Calculations on an O vacancy near the interface of SiO2 on the polar faces of 4H-SiC (model 3) (3.2 Å into the amorphous SiO2 from interface 1, the Si face, (0001), of 4H-SiC against SiO2, at a site bonded to 2 Si) with HISS (remark: one site in one model; shallow levels aren't counted) yield a trap charge state in equilibrium with EF at Ev of 4H-SiC of 2 e and a thermodynamically stable charge state with the Fermi level at the 4H-SiC CBM of 0.00 e.
Calculations on a missing O atom with H added near the Al₂O₃/4H-SiC(0001) interface (0.8 Å into the amorphous Al2O3 from interface 1, the Si face, (0001), of 4H-SiC against Al2O3) with HISS (remark: one site in one model; shallow levels aren't counted; the passivant doesn't stay bonded at the defect; includes a wider rearrangement of the stack) yield a trap charge state in equilibrium with EF at Ev of 4H-SiC of 3 e and a thermodynamically stable charge state with the Fermi level at the 4H-SiC CBM of -1 e.